Calculated properties

TiN(111) bearing a full monolayer of O on the next N sites, one third of them capped with H, vs. amorphous SiO$_2$ at 4.1 OH/nm², initial uptake of bis(acetylacetonato)dicarbonylruthenium with no inhibitor, precursor supplied at 10 Pa
functional: transition-state theory on optB88-vdW//r2SCAN+rVV10 (no better than guessing on published processes)
remark: r2SCAN+rVV10 missed its lab check on sticking probabilities; first steps on ideal surfaces, not a film's selectivity; one patch of a glass that a learned potential made; the limits are for a further step that takes 1 s or no time; the slab has a lower form; this approach missed its lab check on selectivity; uptake on SiO2 is rough; uptake on oxidised TiN is rough
lower bound on log₁₀(r_TiN,ox/r_SiO$_2$) for oxidized TiN at 150 °C: -6.7
upper limit of the base-10 logarithm of the uptake rate on oxidised TiN relative to SiO$_2$ at 150 °C: 0.9